Calculated properties

Task: estimate the ωB97M-V//r2SCAN+rVV10 result for SiH2(NEt2)2 adsorbed on hydroxylated bixbyite Y2O3(111), with 3.1 bridging OH per nm² (undissociated, 0.52 molecules/nm²) (remark: not checked against measurements).
Answer: adsorption energy (negative if bound) -2.15 eV

Task: estimate the HSE06 ΔSCF on r2SCAN geometries result for a complex of As at the N position and a N monovacancy in wurtzite GaN (No. 186) (charge +3, atom: As with 4 Ga at 2.24 to 2.32 Å, part of the defect) (remark: such values missed their lab check).
Answer: core-level As 3d binding-energy shift (relative to As on Ga's site at charge +2) -3.63 eV

Q: What does rev-vdW-DF2 give for atomic H adsorbed on clean Rh(111) (coverage of 1.01 nm⁻²)?
A: The shortest bond from adsorbate H to surface Rh is 1.84 Å.

Task: estimate the PBE0-D3(BJ)//ωB97X-D3(BJ) result for the gas-phase dissociative ionization e⁻ + Si(NHMe) → Si⁺ + NHMe + 2 e⁻ (remark: not checked against measurements).
Answer: thermochemical threshold energy at 0 K 12.30 eV

Task: estimate the rev-vdW-DF2 result for antisite Al (Ni site, 1.4 Å deep) in Al-terminated NiAl(100) (remark: this method missed its lab check on pure metals).
Answer: segregation energy (from the like site 4.3 Å deep, negative if this site is favored) -0.14 eV

Task: estimate the r2SCAN + transition-state theory result for interstitial H in amorphous In-Zn oxide (In:Zn = 1:1) (162-atom sample no. 3) (remark: a learned potential made the glass; the activation energy is too high, to judge by measurements).
Answer: activation energy of the defect's diffusivity (charge +1, 100 to 400 °C) 1.01 eV and log10 of the diffusivity's Arrhenius prefactor in cm²/s (charge +1, 100 to 400 °C) -1.3

Q: What does r2SCAN+rVV10 give for the reaction [C2H5S]* + HfCp(NMe2)3 → NMe2* + [C2H5S]Hf(C5H5)(NMe2)2 (HfCp(NMe2)3 = (cyclopentadienyl)tris(dimethylamido)hafnium) at a full inhibitor layer of ethanethiol (bound by EtSH → C2H5S* + ½ H2; 6.1 per nm²), less one molecule per cell, on clean copper (111) surface (1.48 nm² of surface per supercell) (remark: not checked against measurements; from a constrained structure, not a true saddle)?
A: The transition-state energy (relative to the separated reactants) is 1.85 eV and the activation barrier (from the adsorbed state) is 2.63 eV.

Task: estimate the B2GP-PLYP-D3(BJ)//ωB97X-D3(BJ) result for the gas-phase dissociative electron attachment e⁻ + AlMe2(dmp) → AlMe2 + dmp⁻ (dmp: 3-dimethylaminopropyl) (remark: not checked against measurements).
Answer: thermochemical threshold energy at 0 K 4.41 eV

Task: estimate the r2SCAN result for layered hexagonal (held flat) AlN with B on 16.7% of the cation sites (clamped to the wurtzite phase's (0001) plane at +1% biaxial strain, one quasi-random Al40B8N48 cell) (remark: not checked against measurements).
Answer: energy relative to the wurtzite film 324.3 meV per formula unit

Q: What does r2SCAN+rVV10 give for one Ne atom in hydrogenated amorphous silicon, with 10% H (modelled as H12Si108) (at one cell's bottleneck, in a ring of 8 Si atoms, centred 1.15 Å from the nearest atom of the undisturbed glass, closest contact Ne to H 2.02 Å) (remark: a learned potential made the glass; the top is approximate, as no saddle converged)?
A: The length of the hop over the barrier is 6.7 Å, the largest net move of an atom of the glass in the hop over the barrier is 0.8 Å, the barrier of that single hop from its shallower side (at coarser settings) is 0.10 eV and the barrier of that single hop from its deeper side (at coarser settings) is 2.30 eV.

Q: What does DD-r2SCAN give for Ge on N's site in wurtzite AlN (P63mc) (net spin 1 μB at charge 0 and 0 μB at charge -1) (remark: such values missed their lab check)?
A: The relaxation energy (charge 0, from the geometry of charge -1) is 0.73 eV, the Huang Rhys factor (charge 0, from the geometry of charge -1) is 14, the effective phonon energy (charge 0, along the 0/-1 configuration coordinate) is 42 meV, the relaxation energy (charge -1, from the geometry of charge 0) is 0.74 eV, the Huang Rhys factor (charge -1, from the geometry of charge 0) is 14 and the effective phonon energy (charge -1, along the 0/-1 configuration coordinate) is 43 meV.

Q: What does r2SCAN+rVV10 give for the reaction HfCp(NMe2)3 → Hf(C5H5)(NMe2)2* + NMe2* (HfCp(NMe2)3 = (cyclopentadienyl)tris(dimethylamido)hafnium) at a full inhibitor layer of acetylacetone (enol) (bound by Hacac → C5H7O2* + ½ H2; 2.5 per nm²) on clean ruthenium (0001) surface (1.57 nm² of surface per supercell) (remark: not checked against measurements; an unconfirmed saddle; the inhibitors move aside, over an unknown barrier)?
A: The transition-state energy (relative to the separated reactants) is 1.66 eV, the activation barrier (from the adsorbed state) is 2.69 eV and the shift of the transition-state energy by the inhibitor (inhibited less uninhibited surface, each at its best site) is 4.15 eV.

Q: What does PBEsol on HSE06 geometries give for the model's only N atom bonded to two Ga and one Al in the Al0.25Ga0.75N in a stack of Si3N4/Al0.25Ga0.75N stack with interfaces on the polar Al0.25Ga0.75N faces (remark: atoms' shifts narrowly missed their lab check; one small model of the interface)?
A: The initial-state N 1s binding-energy shift (relative to the mean line inside the Al0.25Ga0.75N) is -1.18 eV.

Q: What does PBE0-D3(BJ)//ωB97X-D3(BJ) give for the gas-phase dissociative ionization e⁻ + TaF5 → TaF4 + F⁺ + 2 e⁻ (remark: not checked against measurements)?
A: The thermochemical threshold energy at 0 K is 23.31 eV.

Q: What does RPBE on r2SCAN+rVV10 geometries give for a shorted capacitor of wurtzite Al0.67Sc0.33N (0001) between Al(111) electrodes (8 cation planes thick, ordered alloy with zigzag chains of the rarer cation, fcc Al strained to fit the film, abrupt single-domain model, with 2/3 N added for each outermost cation at its top interface, polarized away from the top interface) (remark: not checked against measurements; an electrode reconstructed)?
A: The out-of-plane electric field in the film (negative if it opposes the polarization) is 0.4 MV/cm.

Task: estimate the PBE0-D3(BJ)//ωB97X-D3(BJ) result for the gas-phase dissociative electron attachment e⁻ + MoEtCl4 → MoCl4 + C2H5⁻ (remark: not checked against measurements).
Answer: thermochemical threshold energy at 0 K 1.29 eV

Q: What does r2SCAN-D4//ωB97X-D3(BJ) give for the gas-phase formation of MoO2(HCOO)Br and HBr from MoO2Br2 and HCOOH by protonolysis (remark: the same calculation in ωB97M-V missed its lab check on activation energies)?
A: The activation enthalpy at 298 K (from separated reactants, singlet path) is 28.9 kJ/mol.

Q: What does ωB97M-V//r2SCAN+rVV10 give for tricarbonyl(2,3-dimethylbutadiene)ruthenium adsorbed on amorphous TiO2 with 4.1×10¹⁴ OH/cm² (1.46 nm² of surface per supercell) (remark: not checked against measurements; its electronic state is in doubt; one patch of a glass that a learned potential made)?
A: The molecular adsorption energy (negative if bound) is -1.06 eV.

Task: estimate the r2SCAN+rVV10 result for wurtzite AlN containing 16.7 at.% gadolinium relative to total cations ((0001) film, equibiaxial strain -1%, one SQS realization (Al40Gd8N48), single polarization domain) (remark: not checked against measurements).
Answer: piezoelectric constant e33 1.39 C/m², piezoelectric constant e31 -0.72 C/m², piezoelectric constant e15 -0.49 C/m² and piezoelectric constant e31,f of a clamped film -1.24 C/m²

Task: estimate the HSE06 ΔSCF on r2SCAN+rVV10 geometries result for an N atom (in C6H18HfN3; bonded to 2 C and Hf; one of 3 alike) of the adsorbed product of the step O-H* + Hf(NMe2)4 → O-Hf(NMe2)3* + HNMe2 on Si0.5Ge0.5(100) with Si–OH and Ge–H on every dimer, alternating sides along the dimer row (surface coverage 0.82 nm⁻²) (remark: not checked against measurements; one random arrangement of the alloy; the product may have lower forms).
Answer: core-level N 1s binding-energy shift (relative to N bonded to 2 C and Hf in gaseous Hf(NMe2)4) -0.55 eV

Q: What does r2SCAN+rVV10 give for a C atom (in C3H9Si; bonded to 3 H and Si; one of 2 alike) of reacted SiMe3Cl (split into C3H9Si (on Si and Ti) and Cl (on Ti)) on bare, unpassivated (001) surface of the C54 polymorph of TiSi2 (surface coverage 0.64 nm⁻²) (remark: the thin slab distorts; the surface is metastable, as it has a lower form; other products may be lower)?
A: The bond length C-H is 1.09 Å, the bond length C-Si is 1.88 Å and the height above the adsorbate-free surface's top heavy atom is 3.3 Å.

Task: estimate the r2SCAN on r2SCAN+rVV10 geometries result for a surface O atom (bonded to Si, and to Hf of the adsorbate; 0.3 Å below the adsorbate-free surface's top heavy atom) beside the adsorbed product of the step O-HfCl3* + H2O2 → O-HfCl2(OOH)* + HCl (earlier: HfCl4 binds at O-H and loses Cl as HCl) on α-cristobalite SiO2(101) surface with 4.9 single silanol groups per nm² (surface coverage 0.61 nm⁻²) (remark: the product may have lower forms).
Answer: Bader charge of O (ground state) -1.43 e and Bader charge of O (with the core hole, counting its charge) -0.82 e

Task: estimate the PBEsol result for wurtzite Al0.75Sc0.25N doped with Ti (12.5% of cation sites), charge-compensated by cation vacancies (4.17% of cation sites) (0 GPa, Al28Sc12Ti6N48 quasirandom supercell, single configuration).
Answer: longitudinal sound speed along c at open circuit 7.85 km/s

Task: estimate the a collision-limit estimate on r2SCAN-D4//PBE0-D3(BJ) result for the gas-phase reaction [GaCl2Br]2 → 2 GaCl2Br (remark: not checked against measurements).
Answer: log10 of an upper bound on the high-pressure rate constant in s⁻¹ (200 °C) 8.6, log10 of an upper bound on the high-pressure rate constant in s⁻¹ (300 °C) 10.5 and log10 of an upper bound on the high-pressure rate constant in s⁻¹ (400 °C) 11.8

Task: estimate the HSE06 on r2SCAN geometries result for an In atom (bonded to 4 O and 1 H; to 5 O without the defect; 1.80 Å from the defect) at an O vacancy holding two H (charge 0; as two H on metals; the missing O was bonded to 3 In and 1 Zn; nearest metals In at 2.1 Å, Zn at 2.3 Å, In at 2.5 Å, In at 2.6 Å and Zn at 3.4 Å) in amorphous oxide with a metal composition of In:Ga:Zn = 1:1:2 (remark: such values missed their lab check, which had only other elements; a learned potential made the glass; includes a lasting rearrangement of the glass).
Answer: quadrupole coupling C_Q of ¹¹⁵In -206 MHz

Task: estimate the CCSD(T)//PBE0-D3(BJ) result for the gas-phase reaction HfCl4(NH2Me) → HfCl4 + MeNH2 (remark: not checked against measurements).
Answer: bond dissociation enthalpy at 298 K 109.6 kJ/mol

Q: What does scalar-relativistic r2SCAN give for an isolated system of one neutral gallium atom and one neutral selenium atom (lowest electronic state found, relative to the separated-atom limit) (remark: not checked against measurements)?
A: The interaction energy (0.6 Å apart) is 934.5 eV, the interaction energy (0.7 Å apart) is 542.3 eV, the interaction energy (0.8 Å apart) is 304.1 eV, the interaction energy (0.9 Å apart) is 177.5 eV, the interaction energy (1 Å apart) is 107.8 eV and the interaction energy (1.1 Å apart) is 67.10 eV.

Task: estimate the scalar-relativistic r2SCAN result for an isolated pair of neutral Ca and Ta atoms (lowest electronic state found).
Answer: energy of the next electron configuration found above the lowest (1.1 Å apart) 0.50 eV, energy of the next electron configuration found above the lowest (1.2 Å apart) 0.73 eV, energy of the next electron configuration found above the lowest (1.3 Å apart) 0.20 eV, energy of the next electron configuration found above the lowest (1.4 Å apart) 0.19 eV, energy of the next electron configuration found above the lowest (1.5 Å apart) 0.26 eV and energy of the next electron configuration found above the lowest (1.6 Å apart) 0.06 eV

Q: What does RPBE//r2SCAN+rVV10 give for the reaction O-H* + AlMe2(OiPr) → O-AlMe(OiPr)* + CH4 (first ligand exchange) on hydroxylated α-Al2O3(0001), with 15.3 bridging OH per nm² (1.37 nm² cell) (remark: r2SCAN+rVV10 missed its lab check on barriers)?
A: The activation barrier (from the adsorbed state) is 0.84 eV, the transition-state energy (relative to the separated reactants) is 0.23 eV and the reverse barrier (from the adsorbed products) is 1.76 eV.

Q: What does r2SCAN-D4/SMD//B3LYP-D4 with no outer waters give for the aqueous conversion of [In(HO2)3(H2O)3] (octahedral, singlet, ligand bound by 3 O, protonated at O ×3) to [In(HO2)3(H2O)4] (pentagonal bipyramidal, singlet, ligand bound by 3 O, protonated at O ×3) (balanced by liquid water; ligand, in any protonation state: peroxide) (remark: not checked against measurements)?
A: The standard Gibbs energy change at 25 °C is 17.8 kJ/mol.

Q: What does HSE06 ΔSCF give for a Zn atom (bonded to 3 O at 1.90 to 1.98 Å and 1 F at 1.99 Å; bonded to the added F; 1.4 Å into the amorphous In3GaZn2O8 from the interface) at an O vacancy with added F (charge +1; 0.6 Å into the amorphous In3GaZn2O8 from the interface) in a stack of amorphous HfO2 on amorphous In3GaZn2O8 (remark: atoms' shifts narrowly missed their lab check; one small model of the interface; includes a wider rearrangement of the stack)?
A: The core-level Zn 2p binding-energy shift (relative to the mean line inside the amorphous In3GaZn2O8 without the defect) is 0.48 eV.

Q: What does r2SCAN-D4//PBE0-D3(BJ) give for the gas-phase reaction SnMe3(SiH3) → SnMe2(SiH3) + Me?
A: The bond dissociation enthalpy at 298 K is 257.8 kJ/mol.